cubic NaRh<sub>3</sub>O<sub>4</sub> in Pm-3n, #223; PBE; formation energy: -0.82 eV per atom